First-principles data

Compound  Space group  Case  Functional  Remark  Result  experiment
C  -  free-standing 2D crystal, strained -2.4% along both in-plane axes  DFT (LDA)  -  softest optical mode frequency at q = 0 (negative if unstable) 820.0 cm^-1  -
Li6MgI8  Fm-3m  -  PET-MAD-S 1.6 (machine-learned potential)  -  softest optical mode frequency at q = 0 (negative if unstable) 51.06 cm^-1  -
WC-type MoP  -  (10-10)-plane biaxial strain: -1%  DFT-PBE  -  softest optical mode frequency at q = 0 (negative if unstable) 401.7 cm^-1  -
AlSb  No. 216  (001) plane strained biaxially by -3.6%, remaining dimensions unchanged  PET-MAD-S 1.6+D3(BJ) (machine-learned potential)  -  softest optical mode frequency at q = 0 (negative if unstable) 336.9 cm^-1  -
ScInO2Se  P2/m  -  MACE-MPA-0 (machine-learned potential)  -  softest optical mode frequency at q = 0 (negative if unstable) -30.97 cm^-1  -
TiWAs2  No. 44  (010)-plane biaxial strain: +1%  PET-OMat-S (machine-learned potential)  -  softest optical mode frequency at q = 0 (negative if unstable) 136.5 cm^-1  -
NbP  I41md  at 4 GPa  DFT-PBEsol  -  softest optical mode frequency at q = 0 (negative if unstable) 189.5 cm^-1  -
AsNbO4  P-1  -  MACE-MPA-0+D3(BJ) (machine-learned potential)  -  softest optical mode frequency at q = 0 (negative if unstable) 62.78 cm^-1  -
Hf3Si3N8  P-6  -  DFT-r2SCAN  -  softest optical mode frequency at q = 0 (negative if unstable) -50.34 cm^-1  -
TaVC2  No. 187  -  PET-OMat-S (machine-learned potential)  -  softest optical mode frequency at q = 0 (negative if unstable) 222.2 cm^-1  -
TaSiC2  No. 160  -  DFT-r2SCAN  -  softest optical mode frequency at q = 0 (negative if unstable) 152.9 cm^-1  -
Sr4SeS3  No. 221  -  MACE-MPA-0 (machine-learned potential)  -  softest optical mode frequency at q = 0 (negative if unstable) 70.24 cm^-1  -
MgCdSTe  No. 156  (0001)-plane biaxial strain: +2%  PW91  -  softest optical mode frequency at q = 0 (negative if unstable) 42.87 cm^-1  -
Mo3InTe3  No. 176  under uniaxial strain of +2% in the [11-20] direction  PET-OMAD-S (machine-learned potential)  -  softest optical mode frequency at q = 0 (negative if unstable) 34.46 cm^-1  -
MgCdZn8O10  No. 156  -  MACE-MPA-0 (machine-learned potential)  -  softest optical mode frequency at q = 0 (negative if unstable) 27.68 cm^-1  -
Cd3S2Te  No. 164  -  PET-MAD-S 1.6 (machine-learned potential)  -  softest optical mode frequency at q = 0 (negative if unstable) 52.89 cm^-1  -
In5NAs4  Cm  -  SevenNet-l3i5 (machine-learned potential)  -  softest optical mode frequency at q = 0 (negative if unstable) 50.33 cm^-1  -
Al3GaO6  No. 8  (010) plane strained biaxially by +4.5%, remaining dimensions unchanged  DFT-PBE  -  softest optical mode frequency at q = 0 (negative if unstable) 138.5 cm^-1  -
MgSc2C2  No. 187  -  DFT (LDA)  doubtful  softest optical mode frequency at q = 0 (negative if unstable) 119.9 cm^-1  -
K2RuCl3Br3  No. 160  -  MACE-MPA-0 (machine-learned potential)  -  softest optical mode frequency at q = 0 (negative if unstable) -33.36 cm^-1  -
alpha-Li3N  -  (0001) plane strained biaxially by +1%, remaining dimensions unchanged  PET-OMAD-S+D3(BJ) (machine-learned potential)  -  softest optical mode frequency at q = 0 (negative if unstable) -64.03 cm^-1  -
Ga2PAs  P3m1  +0.8% biaxial strain in the (0001) plane  GFN1-xTB (tight binding)  -  softest optical mode frequency at q = 0 (negative if unstable) 58.86 cm^-1  -
Ta5Nb  No. 10  -  PET-MAD-S 1.6 (machine-learned potential)  -  softest optical mode frequency at q = 0 (negative if unstable) 62.13 cm^-1  -
Hf2GeSiO8  I-4  -  DFT-PBEsol  -  softest optical mode frequency at q = 0 (negative if unstable) 139.4 cm^-1; mean clamped-ion dielectric constant 4.507; direction-averaged n(0) 2.123; Δn (ne − no) -0.040  -
ferroelectric LiTaO3  R3c  +0.75% biaxial strain in the (0001) plane  PET-MAD-S 1.6+D3(BJ) (machine-learned potential)  -  softest optical mode frequency at q = 0 (negative if unstable) 143.1 cm^-1  -
PbFe2HfO6  No. 155  -  PET-OMat-S (machine-learned potential)  -  softest optical mode frequency at q = 0 (negative if unstable) -235.2 cm^-1  -
wurtzite AlAs  P63mc  -  r²SCAN+rVV10  -  softest optical mode frequency at q = 0 (negative if unstable) 75.34 cm^-1  -
cubic PbTiO3  -  optimization started from an orthorhombic Pmmm cell  DFT-PBE  -  softest optical mode frequency at q = 0 (negative if unstable) -183.6 cm^-1; mean clamped-ion dielectric constant 8.545  PbTiO3 (P4mm): electronic permittivity 7 (300 K)
MgRu2  No. 227  -  DFT-PBEsol  -  softest optical mode frequency at q = 0 (negative if unstable) -93.28 cm^-1  -
Li8HfO6  No. 148  -  DFT-PBE  -  softest optical mode frequency at q = 0 (negative if unstable) 182.7 cm^-1  -
Ir2ZnC2  No. 139  -  SevenNet-l3i5 (machine-learned potential)  doubtful: it relaxed to a cell whose proportions differ from the given one's by over 8%  softest optical mode frequency at q = 0 (negative if unstable) 59.28 cm^-1  -
Sc4GaAlAs6  P3m1  -  MACE-MPA-0 (machine-learned potential)  -  softest optical mode frequency at q = 0 (negative if unstable) 24.57 cm^-1  -